DFT results

Crystal & System & Method & Remark & Bader charge of W (ground state) [e] & Bader charge of W (with the core hole, counting its charge) [e] \\
\hline
W(110) (clean surface) & surface W atom (bonded to 10 W, and to 2 C of the adsorbate; 0.2 Å above the adsorbate-free surface's top heavy atom) beside the adsorbed product of the step Ru(dmbd)(CO)3 → Ru(dmbd)(CO)2* + CO* (dmbd = 2,3-dimethylbutadiene), adsorbed at a surface density of 0.88 × 10¹⁴ per cm² & r²SCAN on r²SCAN+rVV10 geometries & the product may have lower forms & 0.50 & -0.08 \\